H6 Mn1 Na1 Rb1 [F-43m, #216], in the KNaMnH6 lattice; WC; maximum spin magnetic moment on a single atom 2.963 μB; magnetocrystalline anisotropy energy (positive for an easy axis) 0.000 meV/atom; volumetric magnetocrystalline anisotropy Kmc (positive for easy axis, negative for easy plane) 0.000 MJ/m³; orbital magnetic moment of the most magnetic element 0.006 μB